Calculated properties

[PET-OMat-S (machine-learned potential)] orthorhombic Ta₃NbPt₈ (Immm, no. 71): bulk modulus K = 236 GPa